DFT results

MeCp adsorbed on Al/Sc-terminated Al3Sc(111) / r2SCAN+rVV10//rev-vdW-DF2 (remark: the same calculation in rev-vdW-DF2 missed its lab check) / formation energy (against CH4(g) and H2(g)): 5.69 eV
interstitial O in amorphous InGaZnO4 (cooled at 3 K/ps), at a site where it rests at charge 0 as a peroxide ion, with O bonded to Ga at 1.89 Å, In at 2.19 Å, and O bonded to Zn at 1.96 Å, In at 2.25 Å, Ga at 2.33 Å, Fermi level at the conduction band minimum, against ½O2 / HISS (remark: a learned potential made the glass; not checked against measurements, and a related check on crystals missed; a single hole may be bound too weakly; one site in one model) / formation energy (charge -1): -0.35 eV
Mo(CH3C(CH2)(CH3)N)((CH3)3CN) adsorbed on Mo/N-terminated β-Mo2N(001) / r2SCAN+rVV10//rev-vdW-DF2 (remark: the same calculation in rev-vdW-DF2 missed its lab check; the program warned about an electronic state) / formation energy (against Mo(s), CH4(g), NH3(g) and H2(g)): 4.27 eV
CH3CH(CH3)NCH adsorbed on Si-terminated CoSi2(111) / optB88-vdW//rev-vdW-DF2 (remark: the same calculation in rev-vdW-DF2 missed its lab check) / formation energy (against CH4(g), NH3(g) and H2(g)): 2.79 eV
Ir(111) with adsorbed CH2N(CH2)NH2 / optB88-vdW//rev-vdW-DF2 (remark: the same calculation in rev-vdW-DF2 missed its lab check) / formation energy (against CH4(g), NH3(g) and H2(g)): 1.94 eV
BBB adsorbed on Al/Ir-terminated IrAl(110) / optB88-vdW//rev-vdW-DF2 (remark: the same calculation in rev-vdW-DF2 missed its lab check) / formation energy (against BH3(g) and H2(g)): -2.01 eV
CH3CH2CHC adsorbed on Ru(10-11) / r2SCAN+rVV10//rev-vdW-DF2 (remark: the same calculation in rev-vdW-DF2 missed its lab check) / formation energy (against CH4(g) and H2(g)): 2.36 eV
SiC on the Al-terminated (100) surface of RuAl / r2SCAN+rVV10//rev-vdW-DF2 (remark: the same calculation in rev-vdW-DF2 missed its lab check) / formation energy (against CH4(g), SiH4(g) and H2(g)): 2.56 eV
Cl on O's site in amorphous In-Zn oxide (In:Zn = 5:1), at an O site originally bonded to In at 2.10 Å, In at 2.11 Å, In at 2.15 Å, Fermi level at the conduction band minimum, against ½Cl2 and ½O2 / HSE06 (relaxed in HSE06) (remark: a learned potential made the glass; not checked against measurements; one site in one model; may include the glass's own relaxation) / formation energy (charge +1): 0.96 eV
F_O defect in a-In-Ga-Zn-O with a cation ratio of In:Ga:Zn = 2:1:1, O position with an original first shell of Ga at 1.79 Å, Zn at 1.93 Å and In at 2.08 Å, EC − EF = 0, w.r.t. ½F2 and ½O2 / HISS (remark: a learned potential made the glass; not checked against measurements; one site in one model) / formation energy (charge +1): -0.63 eV / formation energy (charge -1): 1.56 eV
molecular O2 interstitial defect in amorphous InZnO (In/Zn = 2/1), void-adjacent site where it sits as triplet O2 in charge state 0, neither O bonded to a metal, EF at the CBM, relative to O2 gas / r2SCAN (remark: a learned potential made the glass; not checked against measurements, and a related check on crystals missed; without dispersion; one site in one model) / formation energy (charge 0): 0.88 eV / formation energy (charge -1): 0.21 eV / formation energy (charge -2): -0.18 eV
interstitial C defect in the near-interface region of a SiO2/4H-SiC(11-20) stack, 2.2 Å into the amorphous SiO2 from interface 1, bonded to 1 O + 1 Si at charge +2, bonded to 1 O + 2 Si at charge -2, Fermi level at the VBM of 4H-SiC, against graphite / HISS (remark: one site in one model; includes a wider rearrangement of the stack; not checked against measurements) / formation energy (charge +1): 3.74 eV / formation energy (charge 0): 4.28 eV / formation energy (charge -1): 8.18 eV
interstitial H in amorphous In2O3, mean over 20 sites with 2 In around the site, Fermi level at the conduction band minimum, against ½H2 / HSE06 (remark: a learned potential made the glass; not checked against measurements) / formation energy (charge -1, counting only the hydride at -1): 1.52 eV
Rh(211) with adsorbed Al(CH3)F / rev-vdW-DF2 (remark: this method missed its lab check; some starts fell apart, so it may be short-lived) / formation energy (against Al(s), CH4(g), HF(g) and H2(g)): -2.78 eV
an O vacancy in amorphous In-Ga-Zn oxide (In:Ga:Zn = 3:2:1), mean over 3 sites with 2 In + 2 Ga around the O site, Fermi level at the conduction band minimum, against ½O2 / HSE06 (remark: a learned potential made the glass; not checked against measurements; some of its traps are shallow in r2SCAN, and may ionise in a larger cell) / formation energy (charge 0): 3.49 eV
Cu(hfac) adsorbed on Cu(111), hfac: hexafluoroacetylacetonate / rev-vdW-DF2 (remark: this method missed its lab check) / formation energy (against Cu(s), H2O(g), CH4(g), HF(g) and H2(g)): 9.56 eV
Cl_O defect in a-In-Ga-Zn-O with a cation ratio of In:Ga:Zn = 10:1:1, O site coordinated by one Zn (1.97 Å), two In (2.13, 2.21 Å) and one Ga (2.15 Å) in the pristine host, Fermi level at CBM, relative to ½Cl2 and ½O2 / HSE06 (remark: a learned potential made the glass; not checked against measurements; one site in one model) / formation energy (charge +1): 1.01 eV
BBB on the Si-terminated (111) surface of NiSi2 / rev-vdW-DF2 (remark: this method missed its lab check; the surface itself rearranges) / formation energy (against BH3(g) and H2(g)): -0.54 eV
an interstitial O2 molecule in amorphous In-Ga-Zn oxide (In:Ga:Zn = 1:2:1), at a site beside a void where it rests at charge 0 as a triplet O2 molecule, with O bonded to no metal, and O bonded to no metal, Fermi level at the conduction band minimum, against O2 gas / HSE06 (remark: a learned potential made the glass; not checked against measurements, and a related check on crystals missed; without dispersion; one site in one model; includes a lasting rearrangement of the glass) / formation energy (charge -2): -0.89 eV
O vacancy near the SiO2/strained-Si0.5Ge0.5(001) interface, strain set by Si, a-SiO2, distance to interface 2: 4.5 Å, site coordination: 2 Si, EF = E_VBM(Si0.5Ge0.5), reference: O2 molecule / HISS (remark: one site in one model; not converged with the cell's size; not checked against measurements) / formation energy (charge +2): 8.77 eV
OH/NiAl(110) with mixed Al/Ni termination / optB88-vdW//rev-vdW-DF2 (remark: the same calculation in rev-vdW-DF2 missed its lab check) / formation energy (against H2O(g) and H2(g)): -0.81 eV
interstitial O in amorphous In-Ga-Zn-O with an In:Ga:Zn atomic ratio of 4:2:3, mean over 3 sites with 2 In + 1 Zn around the defect's anion, Fermi level at the conduction band minimum, against ½O2 / HSE06 (remark: a learned potential made the glass; not checked against measurements, and a related check on crystals missed) / formation energy (charge -2): -0.58 eV
F_O defect in a-In-Ga-Zn-O with a cation ratio of In:Ga:Zn = 2:1:3, n-type limit (EF at the CBM), chemical potentials set by ½F2 and ½O2, original first shell of the O site: Zn at 1.89 Å, In at 2.05 and 2.12 Å / HISS (remark: a learned potential made the glass; not checked against measurements; one site in one model) / formation energy (charge +1): -1.34 eV
NH/TiN(100) with mixed N/Ti termination / r2SCAN+rVV10//rev-vdW-DF2 (remark: the same calculation in rev-vdW-DF2 missed its lab check) / formation energy (against NH3(g) and H2(g)): 0.51 eV